Calculated properties

- acetic acid adsorbed on bare Si(111), with adatoms and rest atoms (2×2), coverage 0.65 per nm², reacted: 1 of its O on 1 Si, 1 of its C on 1 Si, inserted into a surface bond, and in the surface 1 Si-Si bond opened: RPBE-D3//r2SCAN+rVV10 (remark: the same calculation in r2SCAN+rVV10 missed its lab check; other products may be lower) reactive adsorption energy from the gas (negative if exothermic) -0.97 eV
- SiHMe3 adsorbed on fluorinated bixbyite In2O3(111), with 3.4 bridging F per nm², coverage 0.56 per nm², reacted: split into SiC3H9 (on O) and H (on O), 1 Si-H bond opened: r2SCAN+rVV10 (remark: not checked against measurements; electrons probably enter the slab's conduction band, so it's sensitive to the cell and method; other products may be lower) reactive adsorption energy from the gas (negative if exothermic) -1.60 eV
- XeF2 adsorbed on hydroxylated β-Ga2O3(010), with 5.8 terminal OH and 5.8 bridging OH per nm², coverage 0.73 per nm², reacted: split into Xe (unbound) and 2 × F (on Ga), 2 Xe-F bonds opened: RPBE-D3//r2SCAN+rVV10 (remark: not checked against measurements; other products may be lower) reactive adsorption energy from the gas (negative if exothermic) -1.11 eV
- Si2H6 adsorbed on bare β-Si3N4(0001), coverage 0.67 per nm², reacted: split into SiH2 (on N and Si), H (on Si) and SiH3 (on N and Si), 1 Si-H and 1 Si-Si bonds opened: HSE06-D3//r2SCAN+rVV10 (remark: not checked against measurements; the surface is metastable, as it has a lower form; other products may be lower) reactive adsorption energy from the gas (negative if exothermic) -7.17 eV